LaPdHgGa2 (I-4m2) was studied in BEEF-vdW, where its V/N equals 22.0 A^3/atom.